Calculated properties

r²SCAN predicts that trigonal O1 Ti6 in P-31m, no. 162 has a density ρ of 4.72 g/cm^3, an energy above the lowest-energy combination of other phases of 12 meV/atom, a cohesive energy per atom of 5.30 eV atom⁻¹ and a Fermi-level density of states of 0.62 per eV per atom. r²SCAN gives wurtzite ZnTe in P63mc a density ρ of 5.61 g/cm^3, an energy above the lowest-energy combination of other phases of 6 meV/atom and a cohesive energy per atom of 2.43 eV atom⁻¹. As measured, ZnTe (F-43m) has a density of 5.65 g/cm³ and a cohesive energy of 2.28 eV per atom (printed per chemical bond, four bonds per atom pair). r²SCAN gives Cs3HSe2O8 phase III a density ρ of 4.16 g/cm^3, an energy above the lowest-energy combination of other phases of -5 meV/atom and a cohesive energy per atom of 3.68 eV atom⁻¹. r²SCAN predicts that ZrTiSi2 in Pmn21 has a density ρ of 5.00 g/cm^3, an energy above the lowest-energy combination of other phases of 20 meV/atom, a cohesive energy per atom of 5.80 eV atom⁻¹ and a Fermi-level density of states of 0.24 per eV per atom. r2SCAN+U+rVV10 predicts that Fe9O10 in P-1 has a density ρ of 5.61 g/cm^3 and an energy above the lowest-energy combination of other phases of 38 meV/atom. r2SCAN+U gives rhombohedral Ce1 Mn2 O6 Sn1 in R3, no. 146 a density ρ of 6.01 g/cm^3 and an energy above the lowest-energy combination of other phases of 78 meV/atom. r2SCAN+U predicts that orthorhombic Fe2 O4 Si1 in Pnma, no. 62 has a density ρ of 4.37 g/cm^3 and an energy above the lowest-energy combination of other phases of -21 meV/atom. When Fe2 O4 Si1 (Pnma) is measured, the density is 4.34 g/cm³ (fayalite). r²SCAN gives Hf6C5O in C2/m a density ρ of 12.81 g/cm^3, an energy above the lowest-energy combination of other phases of -4 meV/atom, a cohesive energy per atom of 8.01 eV atom⁻¹ and a Fermi-level density of states of 0.18 per eV per atom. r²SCAN predicts that orthorhombic Co2 Cu1 Gd2 in Immm, no. 71 has a density ρ of 8.97 g/cm^3, an energy above the lowest-energy combination of other phases of 55 meV/atom, a cohesive energy per atom of 4.35 eV atom⁻¹ and a Fermi-level density of states of 0.61 per eV per atom. r²SCAN predicts that tetragonal Mo2 Nb3 in I4/mmm, no. 139 has a density ρ of 9.23 g/cm^3, an energy above the lowest-energy combination of other phases of -1 meV/atom, a cohesive energy per atom of 6.23 eV atom⁻¹ and a Fermi-level density of states of 0.63 per eV per atom. r2SCAN+rVV10 gives tetragonal Au1 Ga1 Se2 in I-42d, no. 122 a density ρ of 7.29 g/cm^3, an energy above the lowest-energy combination of other phases of 107 meV/atom and a cohesive energy per atom of 3.41 eV atom⁻¹. r2SCAN+rVV10 gives tetragonal Be1 Ge1 Ru2 in P4/mmm, no. 123 a density ρ of 9.78 g/cm^3, an energy above the lowest-energy combination of other phases of 118 meV/atom, a cohesive energy per atom of 5.53 eV atom⁻¹ and a Fermi-level density of states of 0.71 per eV per atom. PBEsol predicts that cubic Ga1 Sb1 Ti6 in Pm-3, no. 200 has a density ρ of 6.05 g/cm^3, an energy above the lowest-energy combination of other phases of 17 meV/atom and a Fermi-level density of states of 1.49 per eV per atom. optB86b-vdW predicts that orthorhombic Cu1 Sb1 Se1 in Pnma, no. 62 has a density ρ of 5.86 g/cm^3 and an energy above the lowest-energy combination of other phases of 56 meV/atom. r2SCAN+rVV10 gives MgBe2Te3 in Cc a density ρ of 4.57 g/cm^3, an energy above the lowest-energy combination of other phases of 45 meV/atom and a cohesive energy per atom of 3.46 eV atom⁻¹. r²SCAN predicts that double perovskite La2MgTiO6 has a density ρ of 6.06 g/cm^3, an energy above the lowest-energy combination of other phases of -29 meV/atom and a cohesive energy per atom of 6.70 eV atom⁻¹.